[LDA] CsCl-type YRh: formation energy = -0.83 eV/atom [lab value: formation enthalpy = -152 kJ/mol (298 K, high temperature calorimetry)]
[r²SCAN] cubic KPd₃O₄ (No. 223): formation energy = -0.78 eV/atom
[r²SCAN] orthorhombic Ca₂LaAu₃ (No. 65): formation energy = -0.84 eV/atom
[PBE0] tetragonal NaAg₇Au₈F₃₂ (No. 97): formation energy = -1.27 eV/atom
[r2SCAN+rVV10] rhombohedral CsNdTe₂ (No. 166): formation energy = -1.69 eV/atom
[r²SCAN] orthorhombic RbO₂ (No. 71): formation energy = -0.94 eV/atom [lab value: RbO2 (I4/mmm): formation enthalpy = -278.7 kJ/mol (298 K)]
[GGA-PBEsol] ThCr2Si2-type SrCo₂Si₂ (No. 139): formation energy = -0.58 eV/atom
[r2SCAN+rVV10] Mo3Zn2N (P4132): formation energy = -0.23 eV/atom